DFT results

Compound & Method & Remark & Result & experiment \\
\hline
cubic SrTe(100)/rhombohedral KNdTe$_2$(10$\bar{1}$4) heterojunction & r2SCAN+rVV10 with HSE06 band edges & 4f levels left out & valence offset (film less substrate) -0.151 eV; conduction offset (film less substrate) 0.458 eV & - \\
bilayer with MoS$_2$ on top of HfNBr & r2SCAN+rVV10 & - & binding energy 15.8 meV/Å²; spacing 3.45 Å; interface dipole 0.0899 eV & - \\
tetragonal W$_2$B(001) on orthorhombic Sr$_3$Sn$_2$O$_7$(100) & r2SCAN+rVV10 with HSE06 band edges & this method failed a lab check: a barrier's change between two metals on one substrate & electron barrier -0.0394 eV; hole barrier 4.17 eV & - \\
junction between GaAs and AlAs grown on GaP$_{0.75}$Sb$_{0.25}$(001) & HSE06 with spin–orbit coupling & - & electron barrier from the first layer into the second -0.0542 eV; hole barrier from the first layer into the second 0.598 eV; calculated first layer's gap 1.36 eV; calculated second layer's gap 1.90 eV & the interface of AlAs with GaAs (zincblende): valence band offset = 0.55 eV (GaAs's edge is the higher); the interface of GaAs with AlAs: conduction band offset = 0.29 eV (AlAs's edge is the higher, 300 K) \\
Fm-3m Rh2P(111) on C2/c GdNbO4(22-1) & r2SCAN+rVV10 & - & shortest distance across 2.17 Å; interface dipole 0.476 eV & - \\
trigonal TiS$_2$(0001) grown on tetragonal CuInSe$_2$(101) & r2SCAN+rVV10 & - & work of separation 0.325 J/m²; shortest distance across 2.22 Å; interface dipole 0.911 eV & - \\
tetragonal Ga$_2$AsP(112) [zincblende (110)]/cubic GaN(110) heterojunction & r2SCAN+rVV10 with HSE06 band edges & - & valence offset (film less substrate) 1.48 eV; conduction offset (film less substrate) 0.233 eV & - \\
YAlO$_3$(001) covered by Au(111) & r2SCAN+rVV10 with HSE06 band edges & - & electron barrier 4.22 eV & - \\
body-centered cubic Na(110) grown on tetragonal TaTe$_4$(100) & r2SCAN+rVV10 & - & work of separation 1.17 J/m²; shortest distance across 2.95 Å; contact potential -2.00 eV & - \\
face-centered cubic Al(111) grown on tetragonal Nb$_5$Ge$_3$(110), lattice match 2 & r2SCAN+rVV10 & - & work of separation 3.22 J/m²; shortest distance across 2.52 Å; contact potential 0.275 eV & - \\
Fm-3m ThGe(100) on Pm-3n Cr3Si(100) & r2SCAN+rVV10 & - & work of separation 3.77 J/m²; shortest distance across 2.63 Å; contact potential -0.146 eV & - \\
cubic NaF(100) grown on hexagonal InGaO$_3$(10$\bar{1}$2) & r2SCAN+rVV10 & - & work of separation 0.835 J/m²; shortest distance across 2.18 Å; interface dipole -3.47 eV & - \\
cubic LiBr(110)/tetragonal CuGaS$_2$(103) heterojunction, lattice match 4 & r2SCAN+rVV10 with HSE06 band edges & - & valence offset (film less substrate) -2.64 eV; conduction offset (film less substrate) 1.31 eV & - \\
hexagonal Ta$_4$AlC$_3$(0001) grown on rhombohedral Sb(0001) & r2SCAN+rVV10 & - & work of separation 1.87 J/m²; shortest distance across 2.74 Å; contact potential 0.681 eV & - \\
junction between Ge$_{0.875}$Sn$_{0.125}$ and Si grown on Ge(001) & HSE06 with spin–orbit coupling & - & electron barrier from the first layer into the second -0.691 eV; hole barrier from the first layer into the second 0.777 eV; calculated second layer's gap 0.469 eV & - \\
hexagonal C(0001) grown on SnSe(010) [Cmcm], lattice match 2 & r2SCAN+rVV10 & this method failed a lab check: work of separation & work of separation 0.348 J/m² & - \\
tetragonal SnO$_2$(100) grown on anti-K2NiF4-type Ca$_4$Bi$_2$O(001) & r2SCAN+rVV10 & - & work of separation 1.36 J/m²; shortest distance across 2.17 Å; interface dipole 2.28 eV & - \\
monoclinic ZrS$_3$(001)/cuprite Cu$_2$O(110) heterojunction & r2SCAN+rVV10 with HSE06 band edges & - & valence offset (film less substrate) -1.07 eV; conduction offset (film less substrate) -1.06 eV & - \\
F-43m CdTe(110) on R-3m NaHoS2(0001), fit 2 & r2SCAN+rVV10 with HSE06 band edges & 4f levels left out & valence offset (film less substrate) -1.02 eV; conduction offset (film less substrate) -2.84 eV & - \\
cubic NdSe(100) on antiferroelectric PbZrO$_3$(001) & r2SCAN+rVV10 with HSE06 band edges & this method failed a lab check: a barrier's change between two metals on one substrate; 4f levels left out & electron barrier -0.0891 eV; hole barrier 3.62 eV & - \\
cubic ZrRh$_3$(111) grown on hexagonal Ru(0001) & r2SCAN+rVV10 & - & work of separation 5.56 J/m²; shortest distance across 2.63 Å; contact potential -0.542 eV & - \\
Ia-3 In2O3(110) on Ia-3 Sc2O3(110) & r2SCAN+rVV10 & - & work of separation 3.09 J/m²; shortest distance across 2.09 Å; interface dipole 0.845 eV & - \\
bilayer with ZrSSe on top of ZrSeS & HSE06 with r2SCAN's spin-orbit shift & - & calculated lower sheet's gap 1.38 eV; calculated upper sheet's gap 1.38 eV & - \\
fluorite-type PtIn$_2$(111) on cubic K$_2$SnCl$_6$(111) & r2SCAN+rVV10 with HSE06 band edges & this method failed a lab check: a barrier's change between two metals on one substrate & electron barrier 0.260 eV; hole barrier 3.44 eV & - \\